DFT results

When Ga3B2P5 in Imm2 (on the lattice of Ga3B2As5) is calculated with PBEsol, the calculated E_g (direct) is 0.941 eV. We ran GFN1-xTB (tight binding) on GeSiC2 in P-4m2 (+2.4% biaxial strain in the (001) plane) and found that its calculated E_g (direct) is 2.990 eV.